Calculations on Cl diffusion along the coincidence interface of Cu(111) with Ta-terminated rock-salt TaN(111) (lattices matched 13:9 by surface cells, in-plane rotation 13.9°, TaN lattice strained to fit by -2.3% and -2.3%) with PBEsol (remark: the same calculation in r2SCAN missed its lab check; an idealized interface) yield a segregation energy, E$_{seg}$, with respect to the most stable bulk site in Cu (negative for attraction) of -0.97 eV.
Calculations on Ag diffusion along the coincidence interface of Cu(111) with N-terminated wurtzite AlN(000-1) (matched at 13:9 surface cells, rotated by 13.9°, AlN strained by -2.2% and -2.2%) with PBEsol (remark: the same calculation in r2SCAN missed its lab check; an idealized interface; the cell's two interfaces act on each other across the thin layer) yield a segregation energy, E$_{seg}$, with respect to the most stable bulk site in Cu (negative for attraction) of -0.43 eV.
Calculations on the Ni-decorated Σ13 [001](510) symmetrical tilt boundary in fcc copper (with 1.02 solute atoms per square nanometre) with RPBE (remark: the same calculation in r2SCAN missed its lab check; the solute's site lies off the boundary plane) yield an E$_{seg}$ at the most stable site (reference: most stable site in bulk Cu, negative = bound) of 0.00 eV.
Calculations on F diffusion along the coincidence interface of Cu(111) with bcc Ta(110) (domain matching at 14:10 surface unit cells, 10.2° twist, Ta carrying strains of 3.1% and -2.7%) with PBEsol (remark: the same calculation in r2SCAN missed its lab check; an idealized interface) yield a segregation energy, E$_{seg}$, with respect to the most stable bulk site in Cu (negative for attraction) of -1.68 eV.
Calculations on Si diffusion along the coincidence interface of Cu(111) with Ru(0001) (matched at 13:12 surface cells, rotated by 16.1°, Ru strained by -2.7% and -2.7%) with r2SCAN (remark: this method missed its lab check; an idealized interface) yield a segregation energy, E$_{seg}$, with respect to the most stable bulk site in Cu (negative for attraction) of -0.50 eV.
Calculations on sulfur interfacial diffusion at the coincidence-lattice interface of Cu(111) against Si$_3$N$_4$(0001) in its β phase (lattices matched 9:1 by surface cells, in-plane rotation 0°, Si$_3$N$_4$ lattice strained to fit by -0.3% and -0.3%) with PBEsol (remark: the same calculation in r2SCAN missed its lab check; an idealized interface) yield a segregation energy, E$_{seg}$, with respect to the most stable bulk site in Cu (negative for attraction) of -0.78 eV.
With r2SCAN, we obtain for Cl diffusion along the coincident-site Cu(111)/Al$_2$O$_3$(0001) heterointerface (Al-terminated α-Al$_2$O$_3$) (lattices matched 13:4 by surface cells, in-plane rotation 13.9°, Al$_2$O$_3$ lattice strained to fit by -4.2% and -4.2%) (remark: this method missed its lab check; an idealized interface; metastable, as the host can rebuild around the defect; the cell's two interfaces act on each other across the thin layer) a segregation energy, E$_{seg}$, with respect to the most stable bulk site in Cu (negative for attraction) of -2.23 eV.